Compound & Space group & Method & Remark & Formation energy [eV per atom] & experimental value \\
\hline
ordered Hf0.5Zr0.5O2 & I41/a & DFT (PBEsol) & - & -3.59 & - \\
Cu2In & P4/nmm & HSE06 hybrid DFT & - & 0.01 & Cu2In (η, P63/mmc): formation enthalpy = -24 kJ/mol, or -0.0829 eV/atom \\
Ta3In & Cmmm & PET-OMat-S (machine-learned potential) & - & 0.09 & - \\
CaTiB4 & P6/mmm & SevenNet-0 (machine-learned potential) & - & -0.70 & - \\
CrAs2 & P63/mmc & MACE-MPA-0 (machine-learned potential) & doubtful: it relaxed to a cell whose proportions differ from the given one's by over 8% & 0.03 & - \\
Cd2GaAl2 & P2/m & mBEEF & - & 0.17 & - \\
BaSe3 & Pc & rev-vdW-DF2 & doubtful: it includes the strain energy of another functional's geometry & -1.05 & - \\
Sc2TiNbGe2 & P-4m2 & MACE-MPA-0 (machine-learned potential) & - & -0.70 & - \\
BaCaAg2P2 & P-3m1 & r2SCAN meta-GGA & - & -0.87 & - \\
Ga7P5As2 & R3m & r2SCAN meta-GGA & - & -0.50 & - \\
CoMn & Pm-3m & r2SCAN meta-GGA & - & -0.15 & - \\
YSH & P-6m2 & TM & - & -1.73 & - \\
HfZr2S6 & R-3 & r2SCAN+D3(BJ) & - & -1.89 & - \\
Ti3In2 & R-3m & DFT-LDA & - & -0.15 & - \\
AuAlSe2 & I-42d & r2SCAN meta-GGA & - & -0.56 & - \\
TiV2Sn & Ama2 & DFT (PBEsol) & - & -0.16 & - \\
InSnSb & P3m1 & DFT-LDA & - & -0.02 & - \\
AgSbSn & Amm2 & OFR2 & doubtful: it includes the strain energy of another functional's geometry & 0.13 & - \\
Sc2TiNbO7 & Cm & vdW-DF-cx & doubtful: it includes the strain energy of another functional's geometry & -3.29 & - \\
Pb4CdS3Se2 & I4mm & HSE06 hybrid DFT & - & -0.57 & - \\
NbTa2C2 & R-3m & HSE06 hybrid DFT & - & -0.77 & - \\
Hf2Ti3Pt & R-3m & PET-OMAD-S (machine-learned potential) & - & -0.43 & - \\
Rb3I2ClF6 & C2/m & PBEsol+D3(BJ) & doubtful: it includes the strain energy of another functional's geometry & -1.97 & - \\
AgHg2InTe3Se & Cm & DFT-LDA & doubtful: it includes the strain energy of another functional's geometry & -0.19 & - \\
KCdCl2Br & P4/mmm & PET-MAD-S 1.6 (machine-learned potential) & - & -1.63 & - \\
Na2LiGaF6 & Fm-3m & r2SCAN meta-GGA & - & -3.01 & - \\
Cu2GeSSe2 & Cmc21 & r2SCAN meta-GGA & - & -0.32 & - \\
Hf4ZrS6Se4 & P3m1 & r2SCAN+D3(BJ)-ATM & - & -1.75 & - \\
TiRu2RhAl2 & Cmmm & vdW-DF3-opt2 & - & -0.85 & - \\
CdHg2ZnS4 & I-42m & DFT (PBEsol) & - & -0.46 & - \\
La2CuGa & Pmm2 & HSE06 hybrid DFT & doubtful: it includes the strain energy of another functional's geometry & -0.35 & - \\
CdMg2STe2 & C222 & SOGGA & - & -0.69 & - \\